Simulation summary

KInTe₂ [I4/mcm] by r²SCAN+rVV10 => crystal density 5.01 g cm⁻³, signed distance to the hull of all other phases (positive above) -95 meV per atom, cohesive energy (E_coh) 3.03 eV atom⁻¹
TlPd2S3 [R-3m] by DFT (r2SCAN) => crystal density 6.45 g cm⁻³, signed distance to the hull of all other phases (positive above) -12 meV per atom, cohesive energy (E_coh) 3.64 eV atom⁻¹